AlCr2Mn3 [P4/mmm, No. 123], at a pressure of 5 GPa
functional: MVS
DOS near E_F (about ±0.2 eV): 0.692 states/eV per atom

CGeY2 [R-3m, No. 166], using the Y2SnC cell parameters
functional: LDA
DOS near E_F (about ±0.2 eV): 0.330 states/eV per atom
mean Fermi speed: 5.457 10⁵ m/s

AlN2Nb [P3m1, No. 156]
functional: HISS+SOC
DOS near E_F (about ±0.2 eV): 0.372 states/eV per atom
mean Fermi speed: 3.094 10⁵ m/s

CuGaSn [Fmmm, No. 69]
functional: r²SCAN
DOS near E_F (about ±0.2 eV): 0.365 states/eV per atom
free-carrier plasma energy averaged over all directions: 8.271 eV
product of resistivity and electron mean free path, averaged over directions: 8.613 10⁻¹⁶ Ω m²

AgRh2Sc3 [P4/mmm, No. 123]
functional: HSE06
remark: doubtful
DOS near E_F (about ±0.2 eV): 0.293 states/eV per atom

InPdTi6 [Pm-3, No. 200]
functional: r²SCAN
DOS near E_F (about ±0.2 eV): 1.142 states/eV per atom

N2Zr3 [R-3m, No. 166], at a pressure of 1.5 GPa
functional: AM05
remark: doubtful: the average over energy may be far from the value at the Fermi level itself, and can even change the other way
DOS near E_F (about ±0.2 eV): 0.552 states/eV per atom

As2C2Ti3V [P3m1, No. 156]
functional: LDA
DOS near E_F (about ±0.2 eV): 0.556 states/eV per atom

Ta3MoCo2 [Fmm2]
functional: MS1
DOS near E_F (about ±0.2 eV): 0.845 states/eV per atom

CaGaTiZn [F-43m, No. 216], using the CaScZnGa cell parameters
functional: LDA
DOS near E_F (about ±0.2 eV): 1.093 states/eV per atom
mean Fermi speed: 2.172 10⁵ m/s
spin polarisation in the vicinity of the Fermi level: 10.56 %
largest single-site spin moment (m_max): 0.308 μ_B

Lu5N4 [R-3m, No. 166]
functional: r2SCAN+D3(BJ)-ATM
DOS near E_F (about ±0.2 eV): 0.320 states/eV per atom

AgAlZr2 [P4/mmm, No. 123]
functional: MS-B86bl
DOS near E_F (about ±0.2 eV): 0.804 states/eV per atom
mean Fermi speed: 3.613 10⁵ m/s